r2SCAN run on Cu₂CsP₄ (space group I4/mmm) finished: calculated electronic band gap = 0.0 eV